DFT results

Task: estimate the r2SCAN ΔSCF on r2SCAN+rVV10 geometries result for a surface Zn atom (bonded to 3 O, and to F of the adsorbate; 1.5 Å below the adsorbate-free surface's top heavy atom) beside reacted HF (split into F (on In and Zn) and H (on O)) on bare a-InGaZnO4 surface (coverage = 0.86/nm2) (remark: its lab check passed, but had no case like this; one small patch, and a learned potential made the glass; other products may be lower).
Answer: Zn 2p3/2 BE shift from the substrate signal 0.80 eV, initial-state Zn 2p3/2 chemical shift referenced to the substrate signal 0.55 eV and Zn 2p3/2 final-state shift vs. the substrate line 0.25 eV